(2×1)-reconstructed Si(100) carrying one Cl on every dimer atom, etch step (*Ge)(*Si)(*SiCl)SiCl + HCl(g) → (*Ge)(*Si)SiCl2 + *SiHCl (HCl breaking the Si-Si dimer bond; Ge in place of one of the site's Si neighbours), simulation cell with a 1.18 nm² cross-section parallel to the surface / HSE06-D3(BJ)//r2SCAN+rVV10 (remark: not checked against measurements) / reactant adsorption energy before reaction (negative means binding): -0.17 eV / reaction energy referenced to the separated reactants: -0.12 eV
β-Si3N4(0001) with 6.0 NH2 and 6.0 NH per nm², etch step (*N)2SiF2 + CH2F2(g) → (*N)SiF3 + *N(CH2F) (CH2F2 breaking the Si-N back bond; once the site has reacted with 1 HF; the site also has a dative bond to *NH2), 1.50 nm² cell / RPBE//r2SCAN+rVV10 (remark: not checked against measurements) / reactant adsorption energy before reaction (negative means binding): -0.02 eV / reaction energy referenced to the separated reactants: 1.36 eV